Crystal & Space group & Case & Theory & m$_{e}$* [mₑ] \\
\hline
Mo$_{2}$W$_{2}$S$_{5}$Se$_{3}$ & - & sheet, +2.4% uniaxial strain in its plane, at right angles to a shortest lattice vector & GFN1-xTB (tight binding) & 0.50 \\
Si$_{2}$GeN$_{4}$ & P2$_{1}$/m & +2% uniaxial strain along [100] & DFT-PBE & 0.52 \\
Na$_{3}$PO$_{4}$ & I$\bar{4}$2m & on the lattice of Na3VO4 & DFT (LDA) & 0.48 \\
SnO & - & sheet & DFT-PBEsol & 0.59 \\